Calculated properties

r2SCAN predicts that cubic LiZr3Zn2N (space group Fd-3m) has an average volume per atom of 16 Å³ per atom.

HSE06+D3 predicts that rhombohedral Cd5Mn(OH)2Cl10 (space group R-3m) has a calculated band gap of 2.0 eV.

PBE0 gives trigonal MgBe2(PO4)2 (space group P-3) an average volume per atom of 10 Å³ per atom.

r2SCAN gives orthorhombic KP4N7 (space group Pnma) a bulk elastic modulus of 127 GPa.

PBEsol gives Zr2AlC MAX phase (space group P63/mmc) a formation energy per atom of -0.7 eV per atom.

r²SCAN+rVV10 predicts that monoclinic CsCu2Sb (space group C2/m) (remark: the magnetic order is undecided) has a net spin moment of 0.1 μ_B/atom.

r2SCAN predicts that trigonal BaTa2O6 (space group P-31m) has an ion-clamped dielectric constant (r²SCAN) of 3.70.

G0W0 from r²SCAN, with the vacuum from r²SCAN gives a (11-20)-oriented surface of rhombohedral Y3ScO6 (space group R3) (remark: a learned potential puts a cut that couldn't be used 0.20 J/m² lower) an E_vac − E_CBM (G0W0, most stable face) of 0.84 eV and a G₀W₀ ionization energy (IE) of the lowest-energy facet of 7.66 eV.

r²SCAN+rVV10 predicts that hexagonal VS (space group P63/mmc) has a formation energy per atom of -1.3 eV per atom. As measured, it has a formation enthalpy of -188 kJ/mol, or -0.974 eV/atom (B8, 298 K).

r2SCAN predicts that monoclinic LiIr2O4 (space group P2/m) (remark: the magnetic order is undecided) has a net spin moment of 0.0 μ_B/atom.

r2SCAN gives a (1 0 0)-oriented surface of monoclinic PbTi3O7 (space group P21/m) a surface energy per unit area of 0.6 J m-2.

r2SCAN predicts that a (0 1 0)-oriented surface of monoclinic Sr21Gd2O24 (space group P2/m) has a surface energy per unit area of 0.7 J m-2.

r²SCAN+rVV10 gives orthorhombic MoTe2O7 (space group Pmn21) a calculated band gap of 3.0 eV.

PBEsol against the same mixture relaxed again predicts that hexagonal La5Ge3 (space group P63/mcm) (compare: mixture) has an E(compound) − E(competing-phase mixture) in PBEsol of 30 meV per atom.

r2SCAN predicts that a (1 1 2)-oriented surface of tetragonal NbNi2Si2 (space group I4/mmm) (NSP calculation) has a surface energy per unit area of 2.1 J m-2.

HSE06 gives LaYO3 (space group R-3) a calculated band gap of 5.5 eV.

r2SCAN gives neutral V(N) in hexagonal CoMn3MoN5 (space group P63mc) a ΔM_tot per vacancy of 0.34 μB.

r2SCAN gives tetragonal Sr3Mg2RuO3 (space group P4/nmm) an average volume per atom of 17 Å³ per atom.

r2SCAN predicts that a (1 0 0)-oriented surface of monoclinic Cu2HgGeSe2S2 (space group C2) has a surface energy per unit area of 0.3 J m-2.

r²SCAN+rVV10 gives a (0001)-oriented surface of trigonal Ti4Nb2S9 (space group P-3m1) a work function φ of 6.1 eV.

r2SCAN predicts that cubic TiCo6Al (space group Fm-3m) has a largest atom-resolved magnetic moment of 1.48 μB, a spontaneous magnetization of 0.92 T and a magnitude of the spin polarisation P at the Fermi energy of 66 %.

r²SCAN+rVV10 predicts that orthorhombic TlZnOF3 (space group Pmn21) has a formation energy per atom of -1.9 eV per atom.

r2SCAN gives tetragonal Cu4Te2SeF (space group I-42m) a net spin moment of 0.0 μ_B/atom.

HSE06 gives orthorhombic InAl2As3 (space group Pmn21) a calculated band gap of 1.1 eV.